Computed values

According to MACE-MPA-0 (machine-learned potential), CaMnPBr in P4/mmm (remark: not the ground state; without LO-TO splitting) has a top zone-centre optical mode of 297 cm⁻¹.

At the HSE06+D3(BJ) level, rhombohedral ordered Sc₀.₅In₀.₅N in #166 (+3% uniaxial deformation along [11̄00]) shows a calculated Eg (direct) of 3.182 eV.

At the DFT (PBE) level, cubic Eu₃SrO₄ in #221 shows a ρ of 7.617 g/cm^3, an average nearest-neighbor distance ⟨dNN⟩ of 2.549 angstrom, a lattice constant a of 5.097 angstrom and an average distance from the Sr site to its 6 nearest neighbors of 2.549 angstrom.

At the DFT (PBE) level, antiperovskite Sc3InN in Pm-3m shows an incompressibility of 104 GPa.

According to DFT (PBE), trigonal ordered Sn₀.₂Si₀.₈C in #156 has a reciprocal of the direction-averaged inverse hole effective mass of 0.604 mₑ.

At the PET-MAD-S 1.6 (machine-learned potential) level, a freestanding sheet of ReMoSe₃S (uniaxial strain of +1.2% parallel to the shortest primitive vector) shows a ΔE vs. the undeformed cell of 1.607 meV per atom and a σ2D (uniaxial, tensile positive) of 0.765 N/m.

At the revPBE level, monoclinic V₂WNbO₈ in #10 shows a magnetic moment per atom of 0.35 μB/atom.

At the PBE0@PBE level, trigonal HgZn₅S₆ in #156 (using the Cd₅HgS₆ cell parameters) shows a calculated bandgap of 2.09 eV.

According to r2SCAN meta-GGA, tetragonal AgO in #131 (biaxially strained by -0.8% in the (001) plane) has a softest optical mode frequency at q = 0 (negative if unstable) of 114.3 cm⁻¹.

At the r2SCAN meta-GGA level, WVO4 in P2/m shows a DOS within ~0.4 eV of EF of 0.343 states/eV per atom and a maximum local spin moment of 1.448 μB.

According to DFT (PBE), rhombohedral ordered SnS₀.₅Se₀.₅ in #166 has an atomic volume of 26.8 Å3/atom.

At the optB86b-vdW level, tetragonal TiCdO₂Se in #123 (using the CdTiO₂S cell parameters) shows a DOS within ~0.2 eV of EF of 0.147 states/eV per atom.

According to DFT (PBE), cubic RbBr in #225 (using the KBr cell parameters) has a reciprocal of the direction-averaged inverse hole effective mass of 1.183 mₑ.

At the DFT (PBEsol) level, orthorhombic ordered Hf₀.₅Ti₀.₅WO₅ in #25 shows a formation energy per atom of -2.60 eV atom⁻¹.

At the AM05 level, a freestanding sheet of SnVS₂Se₂ shows a DOS within ~0.2 eV of EF of 0.501 states/eV per atom, a spin polarization ratio near the Fermi energy of 54.44 % and a maximum local spin moment of 0.925 μB.

According to DFT (PBE), orthorhombic ordered Sn₀.₂₅Ge₀.₅Si₀.₂₅O₂ in #47 (-1% uniaxial deformation along [010]) has an atomic volume of 10.0 Å3/atom.

According to DFT (PBE), NiPd in P-6m2 has a magnetic moment per atom of 0.53 μB/atom.

According to r2SCAN meta-GGA, trigonal Pt₂Pd₃Ge₂Sn₃ in #156 has an atomic volume of 20.1 Å3/atom.

At the PW91 level, orthorhombic ordered Mo₀.₅W₀.₅ in #35 (using the TaW cell parameters) shows a DOS within ~0.2 eV of EF of 0.572 states/eV per atom.

At the DFT (PBEsol) level, hexagonal NiS ((112̄0) in-plane biaxial strain of +2.4%, no out-of-plane cell relaxation) shows a DOS within ~0.2 eV of EF of 0.652 states/eV per atom, a ΔE vs. the undeformed cell of 13.90 meV per atom and a mean in-plane normal stress in the tension-positive convention of 7.129 GPa.

At the DFT (PBEsol) level, tetragonal NiCoCu in #107 shows a DOS within ~0.2 eV of EF of 0.888 states/eV per atom, a mean Fermi velocity ⟨vF⟩ of 3.193 10⁵ m/s, a spin polarization ratio near the Fermi energy of -64.25 % and a maximum local spin moment of 1.628 μB.

According to optB88-vdW, hexagonal MoNbN₂Cl₂ in #187 has a DOS within ~0.2 eV of EF of 0.818 states/eV per atom.

According to DFT (PBE), trigonal InBPSb in #156 has a formation energy per atom of 0.10 eV atom⁻¹.

At the r2SCAN meta-GGA level, Hg2Cd2SeTe3 in Pmmm (remark: doubtful) shows a DOS within ~0.2 eV of EF of 0.370 states/eV per atom.

At the GW (G0W0@PBE) level, cubic SnTiPbBaO₆ in #216 (+2.4% uniaxial deformation along [001]) shows a calculated bandgap of 3.76 eV.

At the optB88-vdW level, trigonal MoReS₂Te₂ in #156 (biaxially strained by +1% in the (0001) plane) shows a DOS within ~0.2 eV of EF of 0.592 states/eV per atom, a ΔE vs. the undeformed cell of 1.572 meV per atom and a mean in-plane normal stress in the tension-positive convention of 1.216 GPa.

According to DFT-LDA, a sheet of YTe2I2 (remark: doubtful: it includes the strain energy of another functional's geometry) has a formation energy per atom of -1.03 eV atom⁻¹.

At the r2SCAN meta-GGA level, hexagonal FeInZn₄O₇ in #194 shows a calculated k-mesh bandgap (can be wider than the actual bandgap, values under 0.1 eV given as 0) of 0.35 eV.

At the r2SCAN meta-GGA level, kesterite-type SnZnCu₂S₄ ((001) in-plane biaxial strain of +3%, no out-of-plane cell relaxation) shows an average nearest-neighbor distance ⟨dNN⟩ of 2.371 angstrom, a shortest Sn nearest-neighbour distance of 2.471 angstrom and a longest Sn bond length in the first coordination shell of 2.471 angstrom.

At the DFT (PBE) level, orthorhombic NiPtFeCo in #47 shows a formation energy per atom of -0.15 eV atom⁻¹.

According to HSE06@PBE, monoclinic AlGa₅P₆ in #8 (-1% uniaxial deformation along [010]) has a calculated bandgap of 2.25 eV.

According to GFN1-xTB (tight binding), Mo2CoS4 in C2/m (-1% biaxial strain in the (010) plane) has a DOS within ~0.2 eV of EF of 0.745 states/eV per atom, a ΔE vs. the undeformed cell of 2.192 meV per atom and a mean in-plane normal stress in the tension-positive convention of -2.161 GPa.